Simulation summary

Sn_Ga with added H near the a-HfO2/a-InGa3Zn2O8 interface (1.2 Å into the a-InGa3Zn2O8 from interface 1) was studied in HSE (remark: one site in one model; includes a wider rearrangement of the stack; not checked against measurements), where its H binding energy relative to interstitial H 4.9 Å into a-InGa3Zn2O8, positive if bound, EF at the VBM of a-InGa3Zn2O8 equals -0.04 eV, its binding energy of H relative to interstitial H at 4.9 Å into the amorphous InGa3Zn2O8, positive for bound, EF at the a-InGa3Zn2O8 midgap equals -0.04 eV and its EB, positive when bound, relative to interstitial H 4.9 Å deep in amorphous InGa3Zn2O8, EF = E_CBM of amorphous InGa3Zn2O8 equals -0.04 eV.